DFT (PBEsol) gives the band of the Si-O stretch of OH bonded to Si (mixed with the bend of OH bonded to Si; motion of the slab's own bonds; the lower in wavenumber of 2 such; one mode per cell) at the reacting site after the step O-SiMe3* + BCl3 → O-BCl2* + SiMe3Cl (earlier: SiMe3(NMe2) binds at O-H and loses NMe2 as HNMe2) on hydroxylated (101) face of α-cristobalite SiO2 with 4.9 OH nm⁻² present as single silanols (1.6 nm² cell) (remark: the product may have lower forms) an average bond length for the stretching mode of 1.642 Å. r2SCAN meta-GGA gives interstitial O at the (11-21)[1-100] symmetric tilt grain boundary in hcp Ti (one O atom per 0.25 nm² of boundary, pulled along its normal at 0 K with the lateral lattice held, 36-site bicrystal 5.1 Å across at its narrowest with boundaries 13 Å apart) (remark: not checked against measurements; a lower structure of the boundary may exist; the cell's two boundaries interact; the boundary hardly binds this guest, so it's unlikely to reach this coverage) a last normal stress before it first gives way of 12.0 GPa. transition-state theory on RPBE with r²SCAN+rVV10's prefactor predicts that an isolated W adatom on Ir(111) under 1.5% biaxial tensile strain (remark: not checked against measurements) has a hopping rate per path in the easiest direction at 25 °C of 23 s⁻¹, a hopping rate per path in the easiest direction at 100 °C of 3900 s⁻¹, a hopping rate per path in the easiest direction at 250 °C of 1.4e+06 s⁻¹ and a hopping rate per path in the easiest direction at 400 °C of 3.5e+07 s⁻¹. RPBE on r²SCAN geometries predicts that Y on the Ti site in Ti2AlC (P63/mmc, hexagonal) (remark: not checked against measurements) has a solution energy of Y relative to bulk Y and bulk Ti of 1.77 eV.